Computed values

Q: What does hybrid DFT (HSE06) give for Sn4GeTe4Se (R3m)?
A: The calculated band gap is 0.35 eV.

Q: What does r2SCAN+rVV10 give for the V-Cr-Co compound V$_6$Cr$_5$Co (Immm)?
A: The calculated band gap is 0.00 eV.

Task: estimate the hybrid DFT (HSE06) result for CdPo (F$\bar{4}$3m) (remark: without spin-orbit coupling).
Answer: calculated band gap 0.18 eV

Q: What does hybrid DFT (HSE06) give for α-quartz-type GaAsO$_4$ (P3$_1$21)?
A: The calculated band gap is 5.41 eV.